Computed values

cubic MoPt3 (space group Pm-3m) by PBEsol+DMFT -> largest persistent d-electron local moment in the paramagnet 0.843 μB, maximum instantaneous local moment of a d shell 2.000 μB, QP mass enhancement 1.405
monoclinic Pd5Ge (space group C2/m) by HSE06 -> calculated band gap 0.0 eV
Na2TiCrS4 (space group P2/m) by mBEEF (remark: doubtful: the cell isn't fully relaxed) -> net magnetization 0.5 μB/atom
cubic VRhSb (space group F-43m), at 7.5 GPa by TM -> net magnetization 0.3 μB/atom
monoclinic strontium peroxide (SrO2) (space group C2/c), at 2.5 GPa by HSE06 -> calculated smallest valence-to-conduction band gap at the same k-point 5.529 eV
tetragonal Sc3ZnAl2 (space group P4/mmm) by PET-MAD-S 1.6 (machine-learned potential) -> mean atomic volume 19 Å^3/atom
hexagonal dihafnium sulfide (Hf2S) (space group P63/mmc), +1.2% uniaxial strain along [11-20] by LDA (remark: doubtful) -> D(E) averaged from about 0.2 eV below to about 0.2 eV above E_F 0.435 states/eV per atom
monoclinic Ca2Cd3Se4Te (space group Cm), +1.5% uniaxial strain along [100] by HSE06 -> calculated band gap 1.3 eV
trigonal GaAlNP (space group P3m1), on the lattice of GaAlNAs by HSE06 (remark: without LO-TO splitting) -> highest phonon wavenumber at q = 0 (without LO–TO splitting) 700 cm^-1
hexagonal MgRhAl (space group P-62m) by BLYP -> mean atomic volume 17 Å^3/atom
rhombohedral Sr3Ta2O8 (space group R-3m) by SevenNet-0 (machine-learned potential) -> ΔE_f -3.0 eV per atom
CaSr3S4 (space group Cmmm) by PBEsol -> calculated smallest valence-to-conduction band gap at the same k-point 2.248 eV
Al3P2As (space group I-4m2) by r2SCAN -> ΔE_f -0.7 eV per atom
rhombohedral Ba4N2HI (space group R-3m) by r²SCAN+rVV10 -> electron band mass 0.75 mₑ
tetragonal YFe2GeSi (space group I4mm), +1.5% biaxial strain in the (001) plane by r2SCAN (remark: doubtful: it relaxed to a cell whose proportions differ from the given one's by over 8%; without LO-TO splitting) -> highest phonon wavenumber at q = 0 (without LO–TO splitting) 370 cm^-1
α-magnesium sesquicarbide, -3.6% biaxial strain in the (001) plane, other dimensions held by DSH -> calculated band gap 3.2 eV